DFT results

Within PET-OMat-S (machine-learned potential), Sr2TiNbO6 [P4/mmm] (-3% biaxial strain in the (001) plane, other dimensions held) is found to have an E(ε) − E(0) of 33.48 meV/atom and a mean in-plane stress (negative in compression) of -15.03 GPa.

GaAl2AsSb2 [P3m1] (-2.25% biaxial strain in the (0001) plane, other dimensions held) was studied in r²SCAN, where its E(ε) − E(0) equals 14.26 meV/atom and its mean in-plane stress (negative in compression) equals -3.792 GPa.

α-Si3N4 (biaxially strained by -0.75% in the (0001) plane) was studied in GFN1-xTB (tight binding), where its E(ε) − E(0) equals 1.424 meV/atom and its mean in-plane stress (negative in compression) equals -2.637 GPa.

Within MEAM (force field), the Mn-Fe-Co-Ni compound MnFeCo2Ni4 [Pmm2] (biaxially strained by -0.5% in the (010) plane) is found to have an E(ε) − E(0) of 0.393 meV/atom and a mean in-plane stress (negative in compression) of -1.129 GPa.

Within PBEsol, Mg4ZnO5 (magnesium zinc oxide) [R-3m] (uniaxial [0001] strain of -1%) is found to have an E(ε) − E(0) of 0.987 meV/atom and a uniaxial stress (tension positive) of -3.101 GPa.

Within PBEsol, MgHgS2 [R3m] (-1.5% biaxial strain in the (0001) plane) is found to have an E(ε) − E(0) of 3.439 meV/atom and a mean in-plane stress (negative in compression) of -1.493 GPa.

ScAlO3 [R32] (-2% biaxial strain in the (0001) plane) was studied in PET-OMAD-S+D3(BJ) (machine-learned potential), where its E(ε) − E(0) equals 10.83 meV/atom and its mean in-plane stress (negative in compression) equals -9.036 GPa.

Within PBEsol, Mg2CdZn3O6 (magnesium cadmium zinc oxide) [Cm] (uniaxial [001] strain of -1.5%) is found to have an E(ε) − E(0) of 0.820 meV/atom and a uniaxial stress (tension positive) of -1.425 GPa.

WMoS4 (tungsten molybdenum sulfide) [P-3m1] (biaxially strained by +0.5% in the (0001) plane) was studied in GFN1-xTB (tight binding), where its E(ε) − E(0) equals 0.573 meV/atom and its mean in-plane stress (negative in compression) equals 1.047 GPa.

cubic perovskite RbMnF3 (biaxially strained by +0.8% in the (001) plane) was studied in CHGNet 0.3.0+D3(BJ) (machine-learned potential), where its E(ε) − E(0) equals 0.852 meV/atom and its mean in-plane stress (negative in compression) equals 0.935 GPa.

Within rigid-ion Morse (force field), HT-clinoenstatite MgSiO3 (biaxially strained by +0.5% in the (010) plane) is found to have an E(ε) − E(0) of 0.352 meV/atom and a mean in-plane stress (negative in compression) of 1.043 GPa.

Within EAM (force field), L12 Ni3Fe [Pm-3m] (+2.4% biaxial strain in the (001) plane, other dimensions held) is found to have an E(ε) − E(0) of 12.54 meV/atom and a mean in-plane stress (negative in compression) of 7.007 GPa.

Within PBE, beta-pyrochlore CsW2O6 (biaxially strained by +1% in the (001) plane) is found to have an E(ε) − E(0) of 1.923 meV/atom and a mean in-plane stress (negative in compression) of 2.346 GPa.

Ba2Mn2Sb2O [P63/mmc] (uniaxial [0001] strain of -1.5%) was studied in PET-OMat-S (machine-learned potential), where its E(ε) − E(0) equals 0.998 meV/atom and its uniaxial stress (tension positive) equals -0.724 GPa.

MgCd2SSe2 [Imm2] (biaxially strained by -2.4% in the (001) plane) was studied in PBE, where its E(ε) − E(0) equals 4.890 meV/atom and its mean in-plane stress (negative in compression) equals -1.165 GPa.

Within MACE-MPA-0 (machine-learned potential), rutile SnO2 (uniaxial [100] strain of -2%) is found to have an E(ε) − E(0) of 1.919 meV/atom and a uniaxial stress (tension positive) of -2.431 GPa.

Within SevenNet-0 (machine-learned potential), CsRbSiBrI5 [Imm2] (+2.4% biaxial (001) strain at constant perpendicular cell length) is found to have an E(ε) − E(0) of 2.562 meV/atom and a mean in-plane stress (negative in compression) of 0.364 GPa.

Within EAM (force field), the Fe-Co-Pt-Ni compound FeCoPtNi [Pmmm] (uniaxial [010] strain of -0.5%) is found to have an E(ε) − E(0) of 0.055 meV/atom and a uniaxial stress (tension positive) of -0.306 GPa.

SrZrSi2 (strontium zirconium silicide) [Amm2] (biaxially strained by +0.5% in the (001) plane) was studied in PBE (remark: doubtful: it includes the strain energy of another functional's geometry), where its E(ε) − E(0) equals -0.996 meV/atom.

Zn2STe [P3m1] (-2.25% biaxial (11-20) strain at constant perpendicular cell length) was studied in LDA, where its E(ε) − E(0) equals 11.94 meV/atom and its mean in-plane stress (negative in compression) equals -3.878 GPa.

MgZnF4 (magnesium zinc fluoride) [Cmmm] (uniaxial [010] strain of -0.8%) was studied in PET-MAD-S 1.6 (machine-learned potential), where its E(ε) − E(0) equals 0.420 meV/atom and its uniaxial stress (tension positive) equals -1.501 GPa.

Within MACE-MPA-0 (machine-learned potential), a 2D form of PdTaNbS6 (palladium tantalum niobium sulfide) (strained +3% along both in-plane axes) is found to have an E(ε) − E(0) of 24.14 meV/atom and an average in-plane stress σ2D (+ tensile, − compressive) of 3.661 N/m.

Within PBEsol, Na2SiO3 [Cmc21] (biaxially strained by +1.2% in the (010) plane) is found to have an E(ε) − E(0) of 1.120 meV/atom and a mean in-plane stress (negative in compression) of 1.338 GPa.

Within PBEsol, In5GaN6 [P3m1] (-1.5% biaxial strain in the (0001) plane) is found to have an E(ε) − E(0) of 5.740 meV/atom and a mean in-plane stress (negative in compression) of -4.056 GPa.

A 2D form of Si3C5 (strained -0.8% along both in-plane axes) was studied in GFN1-xTB (tight binding), where its E(ε) − E(0) equals 1.583 meV/atom and its average in-plane stress σ2D (+ tensile, − compressive) equals -1.344 N/m.

Within PET-MAD-S 1.6 (machine-learned potential), SnSi4Ge5 [I-4m2] (uniaxial [110] strain of +1%) is found to have an E(ε) − E(0) of 0.607 meV/atom and a uniaxial stress (tension positive) of 0.842 GPa.

the Co-Cu-Sn compound CoCuSn2 [P-6m2] (uniaxial [11-20] strain of -2%) was studied in PET-MAD-S 1.6 (machine-learned potential), where its E(ε) − E(0) equals 1.050 meV/atom and its uniaxial stress (tension positive) equals -1.039 GPa.

CuPt-ordered GaAlAs2 [R3m] (+1.2% uniaxial strain along [0001]) was studied in PBEsol, where its E(ε) − E(0) equals 1.257 meV/atom and its uniaxial stress (tension positive) equals 1.494 GPa.

Within PET-MAD-S 1.6 (machine-learned potential), LiBiPb2O6 (lithium bismuth lead oxide) [R3] (-1.5% biaxial (0001) strain at constant perpendicular cell length) is found to have an E(ε) − E(0) of 4.749 meV/atom and a mean in-plane stress (negative in compression) of -3.733 GPa.

Within PBEsol, Li2TiF6 (lithium titanium fluoride) [P42/mnm] (biaxially strained by -4.5% in the (001) plane) (remark: doubtful) is found to have an E(ε) − E(0) of 17.87 meV/atom.

Si2N2O [Cmc21] (+2% uniaxial strain along [100], other dimensions held) was studied in PET-OMat-S (machine-learned potential), where its E(ε) − E(0) equals 4.656 meV/atom and its uniaxial stress (tension positive) equals 6.165 GPa.

the Cu-Co-Pt-Ni compound CuCoPtNi [Pmmm] (biaxially strained by +1.5% in the (100) plane) was studied in PBE (remark: doubtful: it includes the strain energy of another functional's geometry), where its E(ε) − E(0) equals -12.13 meV/atom.